Simulation summary

With RPBE//r²SCAN+rVV10, we obtain for the reaction Si-H* + SiH2I2 → Si-SiH2I* + HI (ligand exchange on a hydrogen-ended surface) on H-covered Si(100)-(2×1) at 1 ML (one H per dimer atom) (surface cell area 1.18 nm²) (remark: not checked against measurements) an energy of adsorption before reaction, with negative values for bound states of 0.32 eV, an E(separated products) − E(separated reactants) of 0.79 eV, an energy of reaction from isolated reactants to adsorbed products, before any product desorbs of 0.85 eV and a desorption energy of the gaseous product of -0.07 eV.
With ωB97M-V//ωB97X-D3(BJ), we obtain for the gas-phase dissociation AlMe(NMe2)⁺ → AlMe⁺ + NMe2 (remark: not checked against measurements) a ΔE_diss(0 K) of 3.84 eV.
With PBE0-D3(BJ), we obtain for the gas-phase reaction Al(C2H5)2Br → Al(C2H5)(CH2)Br + CH3 (remark: not checked against measurements) an enthalpy change for the reaction at 298 K of 340.6 kJ/mol and a reaction entropy at 298 K and 1 bar of 171 J/(mol K).
With HSE06 on r²SCAN geometries, we obtain for the O atom (of those within 4 Å) whose 1s level changes most at an O vacancy holding one H (charge +1) in amorphous oxide with a metal composition of In:Ga:Zn = 1:2:1 (remark: such values missed their lab check; a learned potential made the glass; some sites include a lasting rearrangement of the glass) a ¹⁷O C_Q magnitude (mean of 12 sites) of 4.73 MHz, a smallest magnitude of C_Q = e²qQ/h for ¹⁷O among 12 sites of 1.72 MHz, a ¹⁷O C_Q magnitude (max of 12 sites) of 6.80 MHz and a site-to-site variation in the absolute ¹⁷O quadrupole coupling constant C_Q (1σ, 12 sites) of 1.78 MHz.